DFT results

rev-vdW-DF2 run on AlN(10-10) with NH2 and H coadsorbed one per site on all first-layer Al and N atoms respectively, band of the twist of NH2 bonded to Al and Hf (mixed with the bend of NH bonded to three Al; wag of NH2 bonded to Al and Hf; one mode per cell) at the reacting site after the step N-H* + HfCl4 → N-HfCl3* + HCl, 0.9 nm² surface cell (remark: the product may have lower forms) finished: harmonic wavenumber = 842 cm-1
r2SCAN+rVV10 run on clean Si(111)-2×2 with adatoms, gain peak (mostly the symmetric Si-H stretch of SiH2 bonded to Cl and Si) in the infrared difference spectrum (after less before, reacting groups only, field normal to the surface, 20 cm-1 line width) of the step SiH2Cl2(g) → SiH2Cl* + Cl* (at an adatom and the nearest rest atom (bare Si and bare Si)), 1.5 nm² cell (remark: the product may have lower forms) finished: harmonic wavenumber = 2200 cm-1
HSE06-D3(BJ) run on hydroxylated (0001) surface of α-Al2O3 at a bridging OH coverage of 15.3 nm⁻², band of the bend of OH bonded to two Al (the 2nd highest in wavenumber of 4 such; 2 modes per cell) at the reacting site before the step O-H* + SiMe3Cl → O-SiMe3* + HCl, 1.4 nm² surface cell (remark: such values missed their lab check in r2SCAN+rVV10) finished: harmonic wavenumber (intensity-weighted mean) = 924 cm-1
r²SCAN run on InGaZnO4 (space group P2/m), Al on Zn's site, Ga and Zn ordered in rows, charge +1, Cs symmetry, local vibrational mode: the 2nd highest of 2 (remark: its lab check passed, but had no case like this; may lie within the host's longitudinal optical band) finished: harmonic wavenumber = 723 cm-1
r2SCAN+rVV10 run on bare Mo(110) surface, band of the wag of CH2 bonded to C and S (mixed with the rock of CH3 bonded to C; one mode per cell) at the reacting site after the step EtSH → SEt* + H* (EtSH dissociates at a bond to H), 1.1 nm² surface cell (remark: such values missed their lab check in r2SCAN+rVV10; the product may have lower forms) finished: harmonic wavenumber = 1238 cm-1, harmonic wavenumber with D in place of H = 986 cm-1
rev-vdW-DF2 run on hydroxylated (101) face of α-cristobalite SiO2 with 4.9 OH nm⁻² present as single silanols, band of the Si-O stretch of OH bonded to Hf and Si (mixed with the motion of the slab's own bonds; one mode per cell) at the reacting site after the step Hf-O-H* + HfCl4 → Hf-O-HfCl3* + HCl (earlier: HfCl4 binds at O-H and loses Cl as HCl, then H2O replaces the grafted group's Cl with OH, releasing HCl (three times)), 1.6 nm² surface cell (remark: such values missed their lab check in r2SCAN+rVV10; the product may have lower forms; less sure, as it couples to atoms that were held) finished: harmonic wavenumber = 788 cm-1
GGA-PBEsol run on bare Ru(0001) surface, band of the skeletal bend at CH bonded to two C and Ru (mixed with the skeletal bend at C bonded to two C and N; 2 modes per cell) at the reacting site after the step aniline → NHPh* + H* (aniline dissociates at a bond to H), 1.0 nm² surface cell (remark: such values missed their lab check in r2SCAN+rVV10; the product may have lower forms) finished: harmonic wavenumber (intensity-weighted mean) = 551 cm-1
rev-vdW-DF2 run on Ge(111) with an adlayer of H, band of the bend of GeH bonded to three Ge (2 modes per cell) at the reacting site before the step GeH3(g) + H* → GeH4(g) (at a surface Ge atom), 1.2 nm² surface cell finished: harmonic wavenumber (intensity-weighted mean) = 531 cm-1
rev-vdW-DF2 run on β-Si3N4(0001) functionalized with NH2 at 6.0/nm² and NH at 6.0/nm², band of the antisymmetric Si-N stretch of NH bonded to two Si (one mode per cell) at the reacting site before the step N-H* + Hf(NEtMe)4 → N-Hf(NEtMe)3* + HNEtMe, 1.5 nm² surface cell (remark: such values missed their lab check in r2SCAN+rVV10; less sure, as it couples to atoms that were held) finished: harmonic wavenumber = 926 cm-1
RPBE at r2SCAN's lattice run on monoclinic HfZrO4 (space group Pc, #7), H interstitial defect adjacent to the O self-interstitial (H_i–O_i), polar orthorhombic phase, Hf and Zr in alternate (001) planes, charge +1, at a 3-fold site of O, C1 symmetry, local vibrational mode: the highest of 4, mainly a stretch of O-H finished: harmonic wavenumber = 3521 cm-1
ωB97X-D3(BJ) run on gaseous SnFCl, name: chlorofluorotin finished: harmonic wavenumber (mode 1 of 3 in ascending order) = 163 cm-1, harmonic wavenumber (mode 2 of 3 in ascending order) = 368 cm-1, harmonic wavenumber (mode 3 of 3 in ascending order) = 599 cm-1
RPBE at r2SCAN's lattice run on 4H-SiC (space group P63mc, #186), substitutional Ti impurity at the Si site adjacent to a H interstitial defect (Ti_Si–H_i), 4H polytype, charge +1, Cs symmetry, local vibrational mode: the highest of 2, mainly a stretch of C-H (remark: rough, as the stretch pulls hard on its neighbours) finished: harmonic wavenumber = 3104 cm-1
r2SCAN+rVV10 run on hydroxylated monoclinic HfO2(-111), with 2.3 terminal OH and 2.3 bridging OH per nm², band of the skeletal bend at CH bonded to two C (mixed with the skeletal bend at C bonded to two C and N; the 2nd highest in wavenumber of 3 such; 2 modes per cell) at the reacting site after the step OH* + aniline → NHPh* + H2O, 1.3 nm² cell (remark: such values missed their lab check in r2SCAN+rVV10; the product may have lower forms) finished: harmonic wavenumber (intensity-weighted mean) = 608 cm-1, harmonic wavenumber with D in place of H = 573 cm-1
ωB97X-D3(BJ) run on gaseous NHCl⁺, triplet, cation of: chlorohydridonitrogen (remark: a ground state's spin is unsure) finished: harmonic wavenumber (mode 1 of 3 in ascending order) = 840 cm-1, harmonic wavenumber (mode 2 of 3 in ascending order) = 1106 cm-1, harmonic wavenumber (mode 3 of 3 in ascending order) = 3381 cm-1
PBEsol at r2SCAN's lattice run on alpha-GaN, substitutional Sc impurity at the Ga site adjacent to a H interstitial defect (Sc_Ga–H_i), charge +1, Cs symmetry, local vibrational mode: the 3rd highest of 5, a bend or wag of H across its bond to N finished: harmonic wavenumber = 932 cm-1
GGA-PBEsol run on bare Cu(111), band of the C-H stretch of CH bonded to two C (4 modes per cell) at the reacting site after the step aniline → NHPh* + H* (aniline dissociates at a bond to H), 0.9 nm² cell (remark: such values missed their lab check in r2SCAN+rVV10; the product may have lower forms) finished: harmonic wavenumber (intensity-weighted mean) = 3099 cm-1